Rb3Ho2SbTe6 [C2/m] by r2SCAN+rVV10 → average electron effective mass 1.30 m0
CaAg2Zn [Cmcm] by r²SCAN → spectral extent of optical hyperbolicity 0.00 eV, average imaginary part of the interband relative permittivity (800–2500 nm) 43
TaPd8Al2 [Immm] by r²SCAN → electric field gradient Vzz at Ta -2.48 ×10²¹ V/m², EFG asymmetry (Ta) 0.63, magnitude of the Ta quadrupole coupling constant 190 MHz, highest zero-field quadrupole resonance frequency of the Ta nuclei 38.9 MHz, electric field gradient Vzz at Al 1.06 ×10²¹ V/m², EFG asymmetry (Al) 0.51
ζ-MnZn13 by r²SCAN → largest sphere-integrated spin magnetic moment 2.88 Bohr magnetons
LaMgZn2Ga2 [P-3m1] by r²SCAN → worst-axis resistivity scaling figure of merit ρ0 × λ 17.4 ×10⁻¹⁶ Ω m²
CaCu4Zn8 [I4/mmm] by r²SCAN → reflectivity at 450 nm 66 %, reflectivity at 550 nm 73 %, reflectivity at 633 nm 77 %, reflectivity at 650 nm 78 %
Zr6PtGa [Pm-3] by r²SCAN → ΔEf -0.47 eV atom⁻¹
ZnMnZrS4 [Imma] by r²SCAN → total magnetic moment per atom 0.00 Bohr magnetons per atom
CsNaRuCl6 [C2] by r2SCAN+rVV10 → average electron effective mass 34.00 m0
Ca2SiS4 [Ama2] by r²SCAN → modulus of rigidity 21.2 GPa, elastic modulus (E) 54.5 GPa, Poisson's ratio 0.28, density 2.47 g cm⁻³, bulk modulus 41.2 GPa, universal anisotropy index A^U 0.27
Na2CaHfSe4 [P2/m] by r²SCAN → NN Hf–Se separation 2.66 Å, NN Ca–Se separation 2.89 Å, NN Na–Se separation 2.92 Å
W2MoSe4S2 [P3m1] by r2SCAN+rVV10 → calculated direct band gap deformation potential ∂Eg,dir/∂ln V -1.49 eV, bulk modulus 35.4 GPa
C12H16INO2S [P21] by r2SCAN+rVV10 → calculated Eg^dir (with SOC) 3.86 eV
KSrCoCl5 [C2/c] by r2SCAN+U+rVV10 → calculated band-gap energy 3.74 eV
FrK2Ho(PO4)2 [P-3m1] by r2SCAN shifted to the HSE06 gap → long-wavelength limit of the optical refractive index n∞ 1.65, optical dielectric constant 2.71, index of refraction n for 589 nm light 1.66, long-wavelength birefringence 0.002, Δn at 589 nm 0.003, reciprocal dispersive power 67
rubidium hexafluorostannate(IV) (Rb2SnF6) [P-3m1] by HSE06 → calculated minimum direct band gap 7.94 eV, calculated band gap including spin-orbit coupling 7.93 eV, calculated Eg^dir (with SOC) 7.94 eV
CaLaCuAl7 [P4mm] by r²SCAN → ΔEf -0.37 eV atom⁻¹
La2Pt3CuP4 [P-4m2] by r²SCAN → electric field gradient Vzz at La 2.79 ×10²¹ V/m², EFG asymmetry (La) 0.49, magnitude of the La quadrupole coupling constant 13.9 MHz, highest zero-field quadrupole resonance frequency of the La nuclei 2.90 MHz, electric field gradient Vzz at Cu 0.48 ×10²¹ V/m², EFG asymmetry (Cu) 0.00
Pd2Au3Zn4 [C2/m] by r²SCAN → Pd 4d partial density of states at the Fermi level per eV per Pd atom 0.14, Au 5d partial density of states at the Fermi level per eV per Au atom 0.052, Zn 3d partial density of states at the Fermi level per eV per Zn atom 0.006
Pd4Pt [I4/m] by r²SCAN → avg. Bader vol. (Pd) 14.6 Å3, avg. Bader vol. (Pt) 16.8 Å3
Mg2ZrNb3N6 [C2/m] by r²SCAN → spectral extent of optical hyperbolicity 0.46 eV, average imaginary part of the interband relative permittivity (800–2500 nm) 22
CsN3S2O4 [P21/c] by r²SCAN → C44 7.7 GPa, C55 6.0 GPa, C66 7.3 GPa, C15 0.8 GPa, C25 -0.8 GPa, C35 0.6 GPa
ordered BaPt3In0.5Al0.5 [R-3m] by r²SCAN → perceptual lightness L* 77, CIELAB red-green coordinate a* 1, b* (CIELAB color) -1, CIE 1976 a,b chroma 1
ordered Sr0.5Ca0.5RuO4 [P-3m1] by r²SCAN → mean atomic volume 17.7 Å^3/atom